Co₂B (dicobalt boride) (I4/mcm), [110] axis strained uniaxially by -1% | PBEsol | lattice parameter a: 4.886 angstrom | unit-cell parameter c: 4.198 angstrom | crystal density: 8.528 g/cm^3 | mean NN distance: 2.099 angstrom | minimum first-shell distance around Co: 2.094 angstrom | distance from Co to its farthest first-shell neighbor: 2.660 angstrom; vs experiment: unstrained Co2B (CuAl2 type (C16), I4/mcm): a = 5.01, c = 4.21 Å; unstrained Co2B (I4/mcm): density = 8100 kg/m³
Pd₂Co₃ (R3̄m), spin-restricted | PBEsol | cell volume per atom: 12.0 Å^3/atom
Cr3Co (Pm-3n) | rSCAN | mean density of states in a window of roughly ±0.2 eV centred on EF: 0.888 states/eV per atom | spin polarization P close to the Fermi level: 3.14 % | max. atomic spin moment ms: 1.391 μ_B
TaNb₂SiGe₅ (C2), (001) in-plane biaxial strain of +1.2% | PBEsol | mean density of states in a window of roughly ±0.2 eV centred on EF: 0.383 states/eV per atom | energy difference ΔE with respect to the unstrained lattice: 4.930 meV/atom | mean in-plane stress σ∥ (positive = tensile): 4.147 GPa
CdZnSe₄ (P2₁/c) | PBEsol | directional harmonic mean hole mass ⟨1/mh*⟩⁻¹: 0.359 m0 | Hill shear modulus: 24.05 GPa | Hill-averaged Young's modulus: 64.03 GPa | Voigt-Reuss-Hill Poisson ratio ν_VRH: 0.331 | longitudinal acoustic velocity (polycrystalline average): 3.928 km/s
Ru₂MnMg (R3̄m) | HSE06 | computed bandgap: 0.00 eV
Al₅W₂Ti (P4/mmm), [110] axis strained uniaxially by -0.5% | EAM (force field) | energy difference ΔE with respect to the unstrained lattice: 0.151 meV/atom | σ_uniaxial (tensile > 0): -0.581 GPa
Cu₂NiTaTi (P4/nmm), (110) in-plane biaxial strain of -2.4% | r2SCAN | strain perpendicular to the (110) plane: 2.282 %
TaCs₂OI₅ (I4mm) | TASK | directional harmonic mean hole mass ⟨1/mh*⟩⁻¹: 1.108 m0
Ga₂CuPS₂ (I4̄m2) | SCAN (remark: doubtful: it includes the strain energy of another functional's geometry) | formation enthalpy: -0.60 eV per atom
Ta₃B₄ (Immm) | rev-vdW-DF2 | mean density of states in a window of roughly ±0.2 eV centred on EF: 0.267 states/eV per atom
C₁₈H₁₂AgS₁₂ (P1̄) | r2SCAN+D3(BJ) | cell volume per atom: 12.7 Å^3/atom
La₄GeP₂Se (P1̄) | r2SCAN | cell volume per atom: 28.8 Å^3/atom
Zn₂Ge₂PAs₃ (P1), [100] axis strained uniaxially by +1% | PBEsol | cell volume per atom: 21.9 Å^3/atom
MoPb₃O₆ (C2/m), (001) in-plane biaxial strain of -1% | PBEsol | strong-absorption edge at α = 10 × 10⁴ cm⁻¹: 1.963 eV | R at 589 nm: 36.14 % | RI at 589 nm: 3.865 | optical constant k at λ = 589 nm: 0.737 | RI at 193 nm: 2.030 | optical constant k at λ = 193 nm: 1.447
WCrO6 (P4/nmm) | r2SCAN | lattice parameter a: 5.083 angstrom | unit-cell parameter c: 8.682 angstrom | crystal density: 4.913 g/cm^3 | mean NN distance: 1.750 angstrom | minimum first-shell distance around O: 1.594 angstrom | distance from O to its farthest first-shell neighbor: 1.868 angstrom